Simulation summary

Formula, Space group, Functional, Result
Ba2NbO6Tb, "I4/m, no. 87", "r2SCAN (on a learned potential's structures, which DFT didn't relax again where its forces were small, with any size correction from that potential's own relaxations)", diffusion barrier of interstitial copper along the most favourable path 1.202 eV
Co3Mn4, "I4/mmm, no. 139", "r2SCAN, from the Fermi surface", directionally averaged Drude plasma energy 2.01 eV
Pt3Sb2, "Ibam, no. 72", r2SCAN, mass density 14.25 g cm⁻³; energy relative to competing phases 8 meV/atom; cohesive energy (E_coh) 4.81 eV/atom; electronic density of states at the Fermi level N(E_F) 0.25 per eV per atom
B2La3N3Rh2, "I4/mmm, no. 139", r2SCAN, cell volume per atom 15.0 Å3/atom